Crystal & Space group & System & Functional & Remark & Result \\
\hline
Ba-Au-Zn compound Ba$_{3}$Au$_{2}$Zn$_{4}$ & C2/m, #12 & - & r²SCAN & - & electric field gradient (EFG) V$_{zz}$ at gold nuclei 29.6 ×10²¹ V/m²; EFG asymmetry parameter η at the Au site 0.01; unsigned quadrupole coupling constant (QCC) of Au 391 MHz; highest Au NQR frequency 196 MHz \\
Ba-Au-Zn-Ga compound Ba$_{2}$Au$_{3}$ZnGa$_{4}$ & P$\bar{4}$m2, #115 & - & r²SCAN & - & stiffness matrix element C$_{12}$ 30.6 GPa; stiffness matrix element C$_{44}$ 14.8 GPa \\
barium nickel iridium silicide Ba$_{2}$NiIrSi$_{2}$ & P$\bar{4}$m2, #115 & - & r²SCAN+rVV10 & - & electric field gradient (EFG) V$_{zz}$ at iridium nuclei -4.05 ×10²¹ V/m²; EFG asymmetry parameter η at the Ir site 0.00; unsigned quadrupole coupling constant (QCC) of Ir 79.9 MHz; highest Ir NQR frequency 40.0 MHz \\
francium potassium gold antimonide FrK$_{2}$Au$_{3}$Sb$_{2}$ & R$\bar{3}$m, #166 & 197Au Mössbauer effect & r²SCAN+rVV10 & - & electric quadrupole splitting at the gold nucleus -4.45 mm/s; electric field gradient (EFG) V$_{zz}$ at gold nuclei -41.9 ×10²¹ V/m²; EFG asymmetry parameter η at the Au site 0.11 \\
a-ScO (atomic ratio Sc:O = 40:60) & - & interstitial Cu ($\mathrm{Cu_{i}}$) & HSE & this method missed its lab check; a learned potential made the glass; often inside a band & spread (1σ) across sites of the vertical defect level above E$_{v}$ for charge +2 to +3 0.17 eV \\
MoTeSe/PbI$_{2}$ heterobilayer & - & - & HSE06 with a spin-orbit shift & - & calculated bandgap of PbI$_{2}$ 2.450 eV; calculated bandgap of MoTeSe 1.592 eV \\
rubidium chloride Rb$_{6}$Cl$_{5}$ & C2/m, #12 & - & r²SCAN+rVV10 & - & formation energy per atom -2.04 eV atom⁻¹ \\
NH$_{4}$BAsO$_{4}$F & Cc, #9 & - & r²SCAN+rVV10 & - & B rms displacement from equilibrium along a, ⟨u_a²⟩^(1/2), at 298 K 0.086 Å; root-mean-square displacement of boron atoms along b at 298 K 0.082 Å; rms displacement of B along c at 298 K 0.101 Å; As rms displacement from equilibrium along a, ⟨u_a²⟩^(1/2), at 298 K 0.077 Å; root-mean-square displacement of arsenic atoms along b at 298 K 0.074 Å; rms displacement of As along c at 298 K 0.094 Å \\
Sn$_{2}$Sb$_{2}$Te$_{4}$S & P$\bar{3}$m1, #164 & p-type conduction & HSE06 + SOC & - & S at carrier concentration 1e+21 cm⁻³ and T = 300 K 42 μV/K \\
barium strontium bismuth sulfide Ba$_{2}$Sr$_{2}$Bi$_{2}$S & I4/mmm, #139 & conduction electrons & HSE06 + SOC & - & S at carrier concentration 1e+18 cm⁻³ and T = 900 K -218 μV/K; S at carrier concentration 1e+19 cm⁻³ and T = 900 K -308 μV/K; S at carrier concentration 1e+20 cm⁻³ and T = 900 K -155 μV/K \\
Ba-La-In compound Ba$_{4}$LaIn$_{5}$ & P4/mmm, #123 & - & r²SCAN & - & electric field gradient (EFG) V$_{zz}$ at lanthanum nuclei 10.6 ×10²¹ V/m²; EFG asymmetry parameter η at the La site 0.00; unsigned quadrupole coupling constant (QCC) of La 53.0 MHz; highest La NQR frequency 11.4 MHz \\
Na4FeI6F & F-43m & - & r²SCAN + SOC & - & orbital contribution to the Fe magnetic moment with spins oriented along the c axis 0.108 μB; orbital contribution to the I magnetic moment with spins oriented along the c axis 0.026 μB; orbital magnetic moment of iron with spins along the a axis 0.108 μB; orbital magnetic moment of iodine with spins along the a axis 0.025 μB \\
V$_{4}$O$_{3}$F$_{5}$ & Cm, #8 & - & r²SCAN + SOC & - & magneto-crystalline anisotropy energy density K$_{MCA}$ 0.18 MJ/m³; magnetocrystalline anisotropy energy 0.037 meV per magnetic atom \\
1T-TaSe$_{2}$ contact to ML WSSe (S side down) & - & - & r²SCAN+rVV10 & - & vacuum level shift on adding the 2D layer -0.760 eV \\
CrSeS & P-6m2 & - & r²SCAN + SOC & - & μ$_{orb}$ of Se (spins ∥ [120]) 0.005 μB \\
anti-Ruddlesden-Popper Ca$_{4}$Sb$_{2}$O & I4/mmm, #139 & Sb monovacancy ($\mathrm{V_{Sb}}$) & DD-RSH-CAM & further charges may be stable & double donor level (2+/+) above E$_{v}$ 0.71 eV; double donor level (2+/+) below E$_{c}$ 1.02 eV; donor level (+/0) above E$_{v}$ 1.73 eV; donor level (+/0) below E$_{c}$ 0.00 eV \\